{"formula": "a-In–Ga–Zn–O with cation ratio In:Ga:Zn = 1:3:2", "case": "12 In atoms, melt-quench model no. 1, without defects", "xc": "r2SCAN", "remark": "not checked against measurements; a learned potential made the glass", "initial-state ΔBE(In 1s), avg. of the 8 atoms bonded to 5 O vs. avg. of all In [eV]": 0.03, "initial-state ΔBE(In 1s), avg. of the 3 atoms bonded to 6 O vs. avg. of all In [eV]": -0.09}
{"formula": "low-density amorphous InGaZnO4 (5.24 g/cm³)", "case": "24 In atoms, melt-quench model no. 5, without defects", "xc": "r2SCAN", "remark": "not checked against measurements; a learned potential made the glass", "initial-state ΔBE(In 1s), avg. of the 17 atoms bonded to 5 O vs. avg. of all In [eV]": 0.00, "initial-state ΔBE(In 1s), avg. of the 6 atoms bonded to 6 O vs. avg. of all In [eV]": -0.06}
{"formula": "a-In–Ga–Zn–O with cation ratio In:Ga:Zn = 1:1:4", "case": "12 In atoms, melt-quench model no. 3, without defects", "xc": "r2SCAN", "remark": "not checked against measurements; a learned potential made the glass", "initial-state ΔBE(In 1s), avg. of the 8 atoms bonded to 5 O vs. avg. of all In [eV]": 0.09, "initial-state ΔBE(In 1s), avg. of the 4 atoms bonded to 6 O vs. avg. of all In [eV]": -0.18}
{"formula": "amorphous In-Ga-Zn oxide (In:Ga:Zn = 1:3:6)", "case": "7 In atoms, defect-free, quenched sample 3", "xc": "r2SCAN", "remark": "not checked against measurements; a learned potential made the glass", "initial-state ΔBE(In 1s), avg. of the 5 atoms bonded to 5 O vs. avg. of all In [eV]": 0.01}
{"formula": "a-In–Ga–Zn–O with cation ratio In:Ga:Zn = 2:1:1", "case": "36 In atoms, melt-quench model no. 4, without defects", "xc": "r2SCAN", "remark": "not checked against measurements; a learned potential made the glass", "initial-state ΔBE(In 1s), avg. of the 16 atoms bonded to 5 O vs. avg. of all In [eV]": 0.09, "initial-state ΔBE(In 1s), avg. of the 20 atoms bonded to 6 O vs. avg. of all In [eV]": -0.07}
{"formula": "amorphous In-Zn-O with In:Zn = 1:5", "case": "12 In atoms, melt-quench model no. 2, without defects", "xc": "r2SCAN", "remark": "not checked against measurements; a learned potential made the glass", "initial-state ΔBE(In 1s), avg. of the 8 atoms bonded to 5 O vs. avg. of all In [eV]": 0.16, "initial-state ΔBE(In 1s), avg. of the 4 atoms bonded to 6 O vs. avg. of all In [eV]": -0.32}
{"formula": "a-In–Ga–Zn–O with cation ratio In:Ga:Zn = 4:2:3", "case": "32 In atoms, melt-quench model no. 2, without defects", "xc": "r2SCAN", "remark": "not checked against measurements; a learned potential made the glass", "initial-state ΔBE(In 1s), avg. of the 14 atoms bonded to 5 O vs. avg. of all In [eV]": 0.15, "initial-state ΔBE(In 1s), avg. of the 16 atoms bonded to 6 O vs. avg. of all In [eV]": -0.12}